## α-quartz SiO₂, Si vacancy, net spin 0 μB at charge 0 and 1 μB at charge -1, in a metastable form at charge 0
r2SCAN meta-GGA results
remark: may be a broken-symmetry spin state; one charge is never the lowest (negative U); the carrier changes its orbital on the way; such barriers missed their lab check, and real ones can be far lower
Marcus activation energy for hole capture by the defect in charge state -1: 0.19 eV

## Ta (Im3̄m), randomly distributed substitutional Pd on Ta sites, 12.0 per 100 lattice sites
DFT (PBEsol) results
density of states at the Fermi level: 0.94 states/(eV atom)

## gaseous Ir(cyclo[C(CH2CH2)CHCHCHCH])(CO)2
ωB97M-V//ωB97X-D3(BJ) results
ground-state spin multiplicity: 2

## HfO2 (Pca21), F on O's site next to interstitial H, charge -1, spin 1/2, on the O site with 3 Hf at a mean 2.10 Å, about C1 symmetry, nucleus: H with 3 Hf at 1.98 to 2.19 Å, 1 F at 2.09 Å and 1 O at 2.22 Å, part of the defect, 1.98 Å from the atom with the most spin
HSE06 hybrid DFT results
remark: this charge is never the stable one; the electron may be partly the host's own
¹H isotropic hyperfine coupling constant: -20.8 MHz
T(¹H) (A∥ = A_iso + 2T): 5.88 MHz
net spin within the atom's Voronoi cell: 0.087 electrons
s contribution to the site's PAW-sphere spin magnetisation: -0.005 electrons
PAW-sphere p spin population of the atom: 0.002 electrons

## pristine (001) facet of C54-type TiSi₂, surface Si atom (bonded to 2 Si and 4 Ti, and to Si of the adsorbate; 0.2 Å below the adsorbate-free surface's top heavy atom) beside intact adsorbed SiH2(NHtBu)2, coverage 0.64 per nm²
r2SCAN+rVV10 results
remark: the thin slab distorts; the surface is metastable, as it has a lower form; at best metastable, as a reacted form is lower
shortest Si–Si bond length: 2.39 Å
longest Si–Si bond length: 2.45 Å
shortest Si–Ti bond length: 2.50 Å
longest Si-Ti bond distance: 2.85 Å
Si–Si bond distance to the adsorbed species: 2.39 Å

## NH₂-terminated AlN(0001) with NH₃ replacing NH₂ on one in four of the top Al atoms, O atom (in CO2; bonded to C, and to Al of the surface) of reacted CO2 (turned into CH2NO2 (with NH2 from the slab, on Al)), coverage 1.00 per nm²
r2SCAN+rVV10 results
remark: the slab has an unscreened polarization field; other products may be lower
bond distance R(O–C): 1.32 Å
interatomic distance of the O-Al bond (adsorbate to substrate): 1.77 Å
z − z(top heavy atom of the adsorbate-free surface): -0.1 Å

## reaction Ni(CH2CHCH2)(Cp)* → Ni(CH2CHCH2)* + (Cp)* on Si-terminated NiSi2(111) precovered with 15.6 Ni per nm², 1.15 nm² cell
r2SCAN+rVV10//rev-vdW-DF2 results
remark: the same calculation in rev-vdW-DF2 missed its lab check on clean surfaces' barriers; close to its periodic image, so may depend on the cell's size
intrinsic activation energy of the surface step, from the adsorbed reactant: 0.25 eV
transition-state energy referenced to the vapor-phase reactant: -2.57 eV

## bixbyite In₂O₃ (Ia3̄), Mg at the In position neighboring an In vacancy, on the In site with 6 O neighbours at a mean 2.18 Å and the In site with 6 O neighbours at a mean 2.19 Å, net spin 2 μB at charge 0 and 1 μB at charge -1
HSE06 hybrid DFT results
remark: from an extrapolated curve; such values missed their lab check
E(q = -1, Req of q = 0) − E(q = -1, Req of q = -1): 1.88 eV

## reaction cyclo[CCHCHCHCHCH]* → cyclo[CCCHCHCHCH]* + H* on Ru/Si-terminated CsCl-type RuSi(110) precovered with 12.3 Si per nm², 0.97 nm² cell
rev-vdW-DF2 results
remark: the barrier may be too high, as the path starts above the reactants' lowest state; the surface itself rearranges
length of the breaking C-H bond in the transition state: 1.33 Å
modulus of the imaginary harmonic frequency of the transition structure on a rigid slab: 638 cm^-1
q_Bader(ads) at the TS: -1.21 e
ZPE difference between transition state and initial state: -0.19 eV

## bare Ni(111) substrate, ordered monolayer of the phosphonic acid C11H26NO3P (R-PO(OH)2 → RPO3H* + ½ H2, R = 11-aminoundecyl), 3.85 molecules per nm², 1 per cell
optB88-vdW on rev-vdW-DF2 geometries results
remark: not checked against measurements; uncertain by about 0.2 μB
Δμ_spin of the ferromagnetic slab (coated − uncoated): 0.2 μB per molecule

## aqueous-phase rupture of the Ta–O linkage in TaO(OH)₂-OTaO(OH)₂, a cluster mimicking Ta₂O₅, by HF₂⁻ in the presence of NH₄⁺, 3 further explicit waters, etchant at 1 mol/L, its parts already together, a path on which the metal first binds the new group
ωB97M-V/C-PCM//B3LYP-D4 results
remark: this method missed its lab check; in ωB97M-V/SMD it lies below a neighboring minimum, so is no barrier from that side; includes the metal's uptake of water; the metal may hold too few waters; forms with a further bridge, which can be much lower, were left out
G_rel of the Ta–F bond-forming, H-transfer transition state TS1 (25 °C, zero at separated reactants): -109.2 kJ/mol

## α-Al2O3 (R-3c), Mg on Al's site next to interstitial Cu, charge +1, spin 1/2, about C1 symmetry, nucleus: O with 4 Al at 1.90 to 2.08 Å and 1 Cu at 2.09 Å, 2.09 Å from the atom with the most spin
HSE06 hybrid DFT results
a_iso(¹⁷O): 4.06 MHz
anisotropic ¹⁷O hyperfine coupling constant b (A∥ = a + 2b): -0.62 MHz
¹⁷O quadrupolar coupling constant CQ: 2.10 MHz
quadrupolar asymmetry parameter ηQ: 0.59
net spin within the atom's Voronoi cell: -0.004 electrons
PAW-sphere p spin population of the atom: -0.002 electrons

## clean (101)-oriented anatase-type TiO₂ surface, O atom (bonded to C, and to Ti of the surface; one of 2 alike) of intact adsorbed W(CO)6, coverage 0.86 per nm²
HSE06 ΔSCF on r2SCAN+rVV10 geometries results
remark: its lab check passed, but had no case like this
binding energy Eb of the oxygen 1s level with respect to the vacuum level of the surface without adsorbates (calibrated to one measured line): 539.44 eV
ΔBE(O 1s) vs. the substrate peak: 3.80 eV

## Ta_Ni substitutional defect at the Σ9 (221)[11̄0] symmetric tilt GB in NiAl (CsCl type), one solute atom per 0.74 nm²
RPBE results
remark: not checked against measurements; may depend strongly on the coverage; the cut leaves faces that lie above the crystal's plain ones
Rice-Wang ΔW_sep per solute, no solute migration to a better surface site after cleavage (< 0 embrittling): 0.50 eV

## cubic CdTe, Y at the Cd position, charge +1, atom: Te with 3 Cd at 2.89 Å and 1 Y at 2.95 Å, 3.0 Å from the defect
PBEsol ΔSCF on r2SCAN geometries results
remark: such values missed their lab check, which had only other elements
EB(Te 3d) − EB(Te 3d, perfect crystal): 0.29 eV

## 4H-SiC(0001̄) surface with every top-layer C capped by one H, after 12.2 H per nm² are exchanged for Br, removal of one surface atom as SiBr4(g), 0.98 nm² cell
HSE06//r2SCAN+rVV10 results
remark: not checked against measurements; a rebuilt layer, which a real surface needn't reach; an upper bound; on the hexagonally stacked one of this polytype's two terraces
removal energy at the easiest site found, with any ligands taken from the surface: -1.04 eV

## Ta₂AlC (P6₃/mmc), vacancy-mediated Pd diffusion, on Al's site, paired with a vacancy of Al
optB86b-vdW on r2SCAN geometries results
remark: not checked against measurements
Eb(solute–vacancy), with Eb > 0 for attraction: -0.17 eV

## Cl_O point defect in a-HfO₂ sandwiched by Ru(0001) contacts, 8.6 Å from the electrode's outer plane at interface 1, in the amorphous HfO2, at a site bonded to 3 Hf, 10.5×10¹³ per cm²
r2SCAN meta-GGA results
remark: one site in one model
defect-induced gain in Bader electrons of the electrode: 0.38
net Bader charge of the Cl atom: -0.73 e
length of the shortest bond formed by the Cl atom, with Hf: 2.600 Å

## amorphous Ga-Zn oxide (Ga:Zn = 2:1), Ga atom (neighbours O at 1.83, 1.88 and 1.90 Å; nearest metal Ga at 2.72 Å; 1.77 Å from the defect) with the most spin in its sphere at an O vacancy holding one H (charge 0; as H on metal; the missing O was bonded to 2 Ga and 2 Zn; nearest metals Ga at 1.8 Å, Ga at 2.0 Å, Zn at 2.1 Å, Zn at 2.7 Å and Zn at 2.8 Å)
LAK on r2SCAN geometries results
remark: a learned potential made the glass; this form is never the stable one in HSE06
atomic s spin population ρs in the PAW sphere: 0.155 electrons
atomic p spin population (PAW sphere): 0.122 electrons
d component of the site-projected spin magnetisation (PAW sphere): 0.004 electrons

## amorphous InGaZnO_x (In/Ga/Zn molar ratio 2/3/1), O atom (bonded to 2 In, 1 Ga and 1 Zn; 3.42 Å from the defect) at an O vacancy (charge 0; the missing O was bonded to 2 In and 1 Ga; nearest metals Ga at 1.5 Å, In at 2.4 Å, In at 2.5 Å, Zn at 2.9 Å and Ga at 2.9 Å)
HSE06 on r2SCAN geometries results
remark: such values missed their lab check; a learned potential made the glass
¹⁷O quadrupolar coupling constant C_Q: -3.20 MHz

## amorphous In-Ga oxide (In:Ga = 3:1), Ga atom (bonded to 4 O; 2.73 Å from the defect) at interstitial H (charge -1; as a hydroxyl; nearest metals Ga at 2.7 Å, Ga at 2.7 Å, In at 2.8 Å, In at 2.8 Å and Ga at 3.2 Å)
r2SCAN meta-GGA results
remark: such values missed their lab check; a learned potential made the glass; metals trap two of the electrons, and in HSE06 such forms are almost never as stable as charge +1; includes a lasting rearrangement of the glass
gallium-71 quadrupolar coupling C_Q: -12.5 MHz
ηQ: 0.45

## a-InZnO (In:Zn = 1:5), O atom (bonded to 1 In and 3 Zn; 2.92 Å from the defect) at an O vacancy holding one H (charge +1; as H on metal; the missing O was bonded to 4 Zn; nearest metals Zn at 1.9 Å, Zn at 2.0 Å, Zn at 2.1 Å, Zn at 2.1 Å and Zn at 3.5 Å)
HSE06 on r2SCAN geometries results
remark: such values missed their lab check; a learned potential made the glass
¹⁷O quadrupolar coupling constant C_Q: 2.98 MHz

## aqueous oxidation of the Ge-Ge bond of Ge(OH)2-Ge on an edge of a ten-atom cage cut from germanium and capped with H, as on a (100) face (a cluster model of germanium) by peracetic acid, 3 further explicit waters, etchant at 1 mol/L, multistep oxidation
ωB97M-V/SMD//B3LYP-D4 results
remark: this method missed its lab check; the change with temperature is unreliable; B3LYP-D4 and ωB97M-V disagree, so the saddle may be misplaced; probably too high, as this functional overestimates saddles with a long O-O bond; ωB97M-V's barriers for Ge and SiGe are far above those from measured etch rates
Gibbs free energy barrier at 80 °C (largest rise from the reactants or any preceding minimum): 109.9 kJ/mol
decadic logarithm of the Eyring–Polanyi rate per bond in s⁻¹ at 80 °C with etchant at 1 mol dm⁻³: -3.4

## zinc-blende SiGe, vanadium in an interstitial position, an ordered alloy, charge 0, spin 1/2, about C3v symmetry, nucleus: Si with 4 Ge at 2.40 Å, 9.93 Å from the atom with the most spin, mean of 3 alike
HSE06 hybrid DFT results
remark: the ground state is unsure; the isotropic part lacks core polarization
smallest-magnitude principal value of the ²⁹Si hyperfine tensor: 6.45 MHz
median-magnitude eigenvalue of A(²⁹Si): 6.83 MHz
largest-magnitude principal component of A(²⁹Si): 7.11 MHz